Calculated properties

Within PBEsol, Ta3NbC4 (Cmmm, #65) (uniaxial strain ε = -2% along [010]) is found to have a density of states N(E) averaged over approximately E_F ± 0.2 eV of 0.332 states/eV per atom.

In the lab, CsCl (Pm-3m) shows a band gap of 8.3 eV. Within r2SCAN, rock-salt CsCl (Fm-3m) is found to have a calculated E_gap of 5.47 eV.

Within PBEsol, Pb3F5I (Cmc21, #36) (+1.2% shear, axes [010] and [100]) is found to have an orientationally averaged effective hole mass (harmonic average) of 1.544 m0, a ΔE vs. the undeformed cell of 0.008 meV atom⁻¹ and a shear stress component of 0.021 GPa.

In the lab, Si3N4 (P63/m) shows a = 7.608, c = 2.91 Å (β) and a density of 3.198 g/cm³ (β, powder, X-ray density, X-ray diffraction). β-Si3N4 (P63/m symmetry prior to optimization) was studied in PBEsol, where its unit-cell edge length a equals 7.627 Å, its c equals 2.911 Å, its density ρ equals 3.177 g/cm^3, its average nearest-neighbour interatomic distance equals 1.737 Å and its shortest distance between silicon and a neighbouring atom equals 1.734 Å.